Q: What does PBE+D3(BJ) give for WMoS₄ [Pmma] (under 3 GPa pressure)?
A: The hole effective mass mh* harmonically averaged over directions is 0.597 m0.